Simulation summary

Task: estimate the r2SCAN result for Ca2Cu4GaSi3 (No. 115).
Answer: plasma energy ħω_p 5.95 eV, RMS Fermi velocity 7.85 ×10⁵ m/s, bulk resistivity × electron mean free path 11.2 ×10⁻¹⁶ Ω m², ħω_p,min 5.62 eV, plasma frequency along the direction where it is highest 6.11 eV and product of bulk resistivity and mean free path (ρ0λ) along the optimal axis 10.2 ×10⁻¹⁶ Ω m²

Q: What does r2SCAN give for Ga4As3N (No. 215)?
A: The plasma energy ħω_p is 0.91 eV, the RMS Fermi velocity is 3.43 ×10⁵ m/s and the bulk resistivity × electron mean free path is 238 ×10⁻¹⁶ Ω m².

Q: What does r2SCAN give for WMo3 (Pm-3n)?
A: The plasma energy ħω_p is 4.64 eV, the RMS Fermi velocity is 5.40 ×10⁵ m/s and the bulk resistivity × electron mean free path is 13.2 ×10⁻¹⁶ Ω m².

Q: What does r2SCAN give for Ba3Cu2Sn4 (No. 12)?
A: The plasma energy ħω_p is 2.64 eV, the RMS Fermi velocity is 3.70 ×10⁵ m/s, the bulk resistivity × electron mean free path is 31.3 ×10⁻¹⁶ Ω m², the ħω_p,min is 1.38 eV, the plasma frequency along the direction where it is highest is 3.12 eV and the product of bulk resistivity and mean free path (ρ0λ) along the optimal axis is 23.3 ×10⁻¹⁶ Ω m².